With r²SCAN, we obtain for the Ba1 Co1 Ga6(110) surface (P4/mmm) a work function φ of 3.67 eV.
With r²SCAN, we obtain for the Ir1 Zr1(131) surface (Cmcm) a work function φ of 4.08 eV.
Calculations on the B4 C4 Nb2 Ti3(0001) surface (R-3m) with GGA-PBEsol yield a work function φ of 6.25 eV.
With r²SCAN, we obtain for the (110) surface of Cu5Zn8 (I-43m) a work function φ of 4.71 eV.
Calculations on the (130) surface of Ti4Os5Ge (P4/m) with r²SCAN yield a work function φ of 4.76 eV.
With r²SCAN, we obtain for the (010) surface of TaMo5HTe8 (P-1) a work function φ of 4.98 eV.
With r²SCAN, we obtain for the (114) surface of TiAl2Ge (I4/mmm) a work function φ of 4.31 eV.
Calculations on the (101) surface of PrNiGe3 (Cmmm) (no spin) with r²SCAN yield a work function φ of 3.69 eV.